r2SCAN0 predicts that rhombohedral CaHgO2 [No. 166] has a net spin moment of 0.00 μB/atom.
r2SCAN, from the optical spectrum gives orthorhombic CsBa4SrTa3Nb3O18 [No. 25] an ω_p,intra of 4.02 eV.
r2SCAN+rVV10 gives cubic Nd3Th [No. 221] a formation energy per atom of 0.06 eV atom⁻¹.
r2SCAN predicts that cubic ZrNbAl6 [No. 225] has a ρ of 4.40 g/cc, a formation energy ΔE_cp relative to the most competing phases of 106 meV atom⁻¹, an atomization energy per atom of 4.61 eV atom⁻¹ and a N(E_F) of 0.49 per eV per atom.